First-principles data

In experiments on Sb2S3 (orthorhombic, Pnma), the Debye temperature is 310 K. Within r2SCAN+rVV10, triclinic antimony trisulfide [P-1, No. 2] is found to have a high-frequency edge of the phonon DOS of 352 cm⁻¹, a frequency of the highest longitudinal optical (LO) mode at the Γ point of 351 cm⁻¹, a phonon band center of 179 cm⁻¹, a T_D derived from the average phonon frequency of 343 K, a largest gap in the vibrational density of states (VDOS) of 110 cm⁻¹ and a ZPE of 33.2 meV/atom. Within r²SCAN, cubic K2LiAlF6 [Fm-3m, No. 225] is found to have a high-frequency edge of the phonon DOS of 653 cm⁻¹, a frequency of the highest longitudinal optical (LO) mode at the Γ point of 653 cm⁻¹, a phonon band center of 286 cm⁻¹, a T_D derived from the average phonon frequency of 548 K, a largest gap in the vibrational density of states (VDOS) of 84 cm⁻¹ and a ZPE of 53.2 meV/atom. SrRuTeO6 [P312] was studied in r²SCAN, where its high-frequency edge of the phonon DOS equals 702 cm⁻¹, its frequency of the highest longitudinal optical (LO) mode at the Γ point equals 696 cm⁻¹, its phonon band center equals 360 cm⁻¹, its T_D derived from the average phonon frequency equals 691 K, its largest gap in the vibrational density of states (VDOS) equals 42 cm⁻¹ and its ZPE equals 66.9 meV/atom. Within r2SCAN+rVV10, monoclinic Ag2HgGeTe3S [Cm, No. 8] is found to have a high-frequency edge of the phonon DOS of 375 cm⁻¹, a frequency of the highest longitudinal optical (LO) mode at the Γ point of 375 cm⁻¹, a phonon band center of 119 cm⁻¹, a T_D derived from the average phonon frequency of 228 K, a largest gap in the vibrational density of states (VDOS) of 109 cm⁻¹ and a ZPE of 22.1 meV/atom.